DFT (r2SCAN) gives Sc3Co7B2 [R-3m] an energy of formation of -0.34 eV per atom.
DFT (r2SCAN) gives hexagonal ScSe [P6₃/mmc] an energy of formation of -1.73 eV per atom.